Q: What does PBEsol give for cadmium replacing niobium in CuAu-type IrNb (1 in 16)?
A: The substitution energy E$_{sub}$ is 1.57 eV.

Task: estimate the HSE06 result for lunar caustic [P2$_{1}$2$_{1}$2].
Answer: computed bandgap energy 3.94 eV

Task: estimate the PBEsol result for CuNiY(110) surface [Pmma] (9.4 Å film).
Answer: surface energy per unit area 1.40 J/m2

Task: estimate the r2SCAN+rVV10 result for cobalt replacing copper in Cu$_{2}$BaO$_{2}$ [I4$_{1}$/amd] (1 in 12).
Answer: computed width of the largest electronic gap close to E$_{F}$ 0.993 eV and computed ε(lowest unoccupied) − ε(highest occupied) 0.993 eV